Computed values

Task: estimate the the mean of r2SCAN and BEEF-vdW result for O-covered Al(111) under a strain of -2%.
Answer: O chemisorption energy at 1/4 ML -4.39 eV, ΔE_ads(O, 1/4 → 1/2 ML) -4.59 eV, ν⊥(O) at 1/4 ML 403 cm^-1 and surface–subsurface layer swap energy with adsorbed O 0.00 eV atom⁻¹

Task: estimate the RPA (GPAW, k points: 12) result for chemisorbed O on 1 ML of Mo on Pt-covered Pd(111).
Answer: O chemisorption energy at 1/4 ML -4.14 eV and ΔE_ads(O, 1/4 → 1/2 ML) -4.33 eV

Q: What does PET-MAD (a learned potential) give for oxygen on a monolayer of Tc on Pd(111) at +2% strain?
A: The O chemisorption energy at 1/4 ML is -5.02 eV, the ΔE_ads(O, 1/4 → 1/2 ML) is -4.37 eV, the differential O adsorption energy from 1/2 to 1 ML is -3.52 eV and the ν⊥(O) at 1/4 ML is 412 cm^-1.

Q: What does r2SCAN (VASP, free layers: 3, layers: 6) give for oxygen on +3%-strained Mo_ML/Pt(111)?
A: The O chemisorption energy at 1/4 ML is -4.65 eV and the ν⊥(O) at 1/4 ML is 495 cm^-1.